First-principles data

We ran RPA@r2SCAN on CaCdO2 in R-3m, no. 166 and found that its E_form is -2.27 eV/atom. When ScZrRuCo in F-43m, no. 216 (on the lattice of ScZrRuIr) is calculated with r2SCAN+rVV10, the near-EF spin polarization is 14.92 % and the maximum local spin moment is 1.273 μ_B. We ran PET-OMat-S (machine-learned potential) on Mg2AgInSe4 in I-42m, no. 121 and found that its V/N is 27.9 Å^3/atom. We ran HSE06+D3(BJ) on Hf2SnS2Se4 in P3m1, no. 156 (+2% uniaxial strain along [11-20], other dimensions held) (remark: without LO-TO splitting) and found that its ω_max(Γ) is 339 cm^-1. When Hf3ZrC2N2 in P4mm, no. 99 is calculated with hybrid DFT (HSE06), the density of electronic states g(E) within roughly 0.2 eV on either side of the Fermi level is 0.161 states/eV per atom. We ran DFT (r2SCAN) on In4GaPAs4 in Imm2, no. 44 (-2.4% uniaxial strain along [010], other dimensions held) and found that its elastic strain energy is 5.601 meV per atom and its tension-positive uniaxial stress is -2.854 GPa. We ran DFT (PBEsol) on CaRuNiSi2 in I-4m2, no. 119 (remark: without LO-TO splitting) and found that its ω_max(Γ) is 410 cm^-1. We ran hybrid DFT (HSE06) on Y2SnS in R-3m, no. 166 (on the lattice of Y2GeS) and found that its density of electronic states g(E) within roughly 0.2 eV on either side of the Fermi level is 0.335 states/eV per atom and its average Fermi velocity is 5.066 10⁵ m/s. When La5Al in Cmmm is calculated with DFT (PBEsol), the density of electronic states g(E) within roughly 0.2 eV on either side of the Fermi level is 1.226 states/eV per atom, the Hill-averaged shear modulus GH is 18.67 GPa, the modulus of elasticity (Hill average) is 46.07 GPa, the direction-averaged Drude plasma frequency is 3.502 eV, the (ρλ)_avg over directions is 15.62 10⁻¹⁶ Ω m² and the Poisson's ratio νH in the Hill approximation is 0.234. When NiMnCr4Se8 in F-43m, no. 216 is calculated with MACE-MPA-0 (machine-learned potential), the E_form is -0.49 eV/atom. When SrCaTe2 in R3m is calculated with DD-RSH-CAM, the computed band gap Eg is 2.82 eV. We ran MS-B86bl on Zn2Cd2SeTe3 in Amm2 and found that its computed band gap Eg is 0.69 eV. When SnGe in P-3m1, no. 164 (at 2 GPa) is calculated with MACE-MPA-0 (machine-learned potential) (remark: without LO-TO splitting), the ω_max(Γ) is 232 cm^-1. When SrCaPt3Zn in R3m (+1.5% uniaxial strain along [1-100], other dimensions held) is calculated with BEEF-vdW, the computed band gap Eg is 0.00 eV. We ran DFT-LDA on Bi2STeBr2 in P3m1, no. 156 (on the lattice of Bi2STeCl2) and found that its lowest optical-branch frequency at the BZ center (negative for an imaginary mode) is 32.93 cm^-1. We ran OFR2 on CoNiGa2 in P4/mmm, no. 123 and found that its magnetic moment per atom is 0.25 μB/atom. We ran PET-MAD-S 1.6 (machine-learned potential) on BaSrZn2SiGe in P3m1, no. 156 and found that its Hill-averaged shear modulus GH is 38.36 GPa, its modulus of elasticity (Hill average) is 91.73 GPa, its elastic tensor component C11 is 114.0 GPa, its elastic tensor component C12 is 19.08 GPa, its elastic tensor component C13 is 27.99 GPa and its elastic tensor component C33 is 78.15 GPa. When W3Rh2Pt in P4/mmm, no. 123 is calculated with r2SCAN+SOC, the computed band gap Eg is 0.00 eV. We ran PET-MAD-S 1.6 (machine-learned potential) on BaCd3Te4 in Cmmm, no. 65 and found that its lowest optical-branch frequency at the BZ center (negative for an imaginary mode) is -50.04 cm^-1. When YZrZnCd in I4/mmm, no. 139 is calculated with HSE12s (remark: without LO-TO splitting), the ω_max(Γ) is 188 cm^-1. When Na2InGaTe4 in I-42m, no. 121 is calculated with TM, the V/N is 35.3 Å^3/atom. When Cs2TiBr5I in I4mm (+1% biaxial strain in the (110) plane, other dimensions held) is calculated with DFT (PBEsol), the elastic strain energy is 0.507 meV per atom and the average of the two in-plane principal stresses (tension taken as positive) is 0.226 GPa. We ran EAM (force field) on L10 NiFe (+0.5% biaxial strain in the (110) plane) and found that its lowest optical-branch frequency at the BZ center (negative for an imaginary mode) is 349.7 cm^-1. When NiPt3Co4 in C222, no. 21 is calculated with DFT (PBEsol), the lowest optical-branch frequency at the BZ center (negative for an imaginary mode) is 80.23 cm^-1. When CrFeB2 in Amm2 is calculated with DFT (r2SCAN), the crystallographic density Dx is 6.540 g/cc, the average nearest-neighbour interatomic distance is 1.978 angstrom, the cell parameter a is 2.948 angstrom, the b is 2.922 angstrom, the lattice constant c is 7.629 angstrom and the mean Cr-site bond distance (CN = 7) is 2.167 angstrom. When Ta2WSi6 in C222, no. 21 is calculated with DFT (PBEsol), the computed band gap Eg is 0.00 eV. When Sn4S7Se in R3m, no. 160 is calculated with PET-OMat-S (machine-learned potential), the E_form is -0.38 eV/atom. When Mn2Fe2PdNi in P2/m, no. 10 is calculated with hybrid DFT (HSE06), the V/N is 14.1 Å^3/atom. When ZnInGaSe3Te in P1, no. 1 is calculated with DFT (r2SCAN), the harmonic average of the effective mass of holes over crystal directions is 0.329 m_e. We ran MACE-MPA-0 (machine-learned potential) on TaNb5S6 in P-31m, no. 162 (+3% biaxial strain in the (0001) plane, other dimensions held) and found that its elastic strain energy is 38.86 meV per atom and its average of the two in-plane principal stresses (tension taken as positive) is 12.08 GPa. We ran PBEsol+DMFT on Cu2MnZrSe4 in Fmm2, no. 42 and found that its computed band gap Eg is 1.34 eV. When NaSnH in P21/m is calculated with PET-MAD-S 1.6 (machine-learned potential), the lowest optical-branch frequency at the BZ center (negative for an imaginary mode) is 80.87 cm^-1.